Simulation summary

1. ZrIn2Ga [I4/mmm], (100) surface, 4.1 Å film: DFT-HSE06 theoretical band gap 0.0 eV
2. Ti3Cu2O [P4132]: vdW-DF-cx (remark: doubtful: it includes the strain energy of another functional's geometry) energy of formation -1.1 eV/atom
3. ZnSnSiO5 [C2/c]: DFT-r2SCAN (remark: doubtful) hole mass (harmonic mean over directions) 1.403 m_e
4. Co2Pt3 [I4/mmm]: HSE12s theoretical band gap 0.0 eV
5. La4PSeS2 [I-4m2]: HSE12s density of states within about 0.4 eV of the Fermi level 0.377 states/eV per atom, energy of mixing from La4PSe3 and La4PS3 in the I4/mmm structure 8.502 meV/atom
6. Ti5Te4 [I4/m], point defect Zn_Ti (12-fold site), 1 of 15 replaced: GAM density of states within about 0.4 eV of the Fermi level 0.768 states/eV per atom
7. PdNi5 [P-3m1], (10-10) face, 6.6 Å thick: DFT (LDA) net moment 0.6 μB/atom
8. BaN6 (barium azide) [P21/m], (010) face, 10.8 Å thick: DFT-HSE06 surface energy 0.3 J/m2
9. ordered Cd0.25Hg0.75S0.5Te0.5 [R3m]: MACE-MPA-0+D3(BJ) (machine-learned potential) elastic constant C44 8.99 GPa, Poisson's ratio (Hill average) 0.379, longitudinal speed of sound in a polycrystal 2.887 km/s, transverse speed of sound in a polycrystal 1.276 km/s, elastic Debye temperature 137.1 K
10. LaIrNi2 [R3m], point defect Fe_Ir, 1 of 8 replaced: SOGGA density of states within about 0.4 eV of the Fermi level 0.895 states/eV per atom, spin polarisation near the Fermi level -4.11 %, net spin moment of the cell 2.863 μB, largest spin moment on one atom 2.394 μB
11. La2IrGe, slab model of the (100) surface, thickness t ≈ 11 Å (ordered-cell indices), Y substitution at the outermost La sites: DFT-HSE06 density of states within about 0.2 eV of the Fermi level 0.762 states/eV per atom
12. CaLaPd2As2 [P-3m1]: DFT-PBEsol (remark: without LO-TO splitting) top optical phonon 232 cm-1